Simulation summary

Crystal & Space group & System & Method & Calculated E$_{gap}$ [eV] & experimental value \\
\hline
MgH$_4$O$_2$I$_2$ & C2/m & - & DFT-HSE06 & 4.96 & - \\
BeZnSe2 & Pmc21 & - & r2SCAN+D3(BJ)-ATM & 2.98 & - \\
δ-AuSn & - & - & SG4 & 0.00 & band gap 0 eV (B8_1, a metal, no gap) \\
SrHgF$_4$ & P4/mmm & using the CaHgF$_4$ cell parameters & DFT-HSE06 & 4.51 & - \\